Calculated properties

When AuClCs2 (space group Cmcm, #63) is calculated with r²SCAN+D3(BJ) (remark: doubtful: it includes the strain energy of another functional's geometry), the formation energy is -1.31 eV atom⁻¹. We ran r²SCAN+rVV10 on Al4As3In3P4 (space group R3m, #160) and found that its formation energy is -0.50 eV atom⁻¹.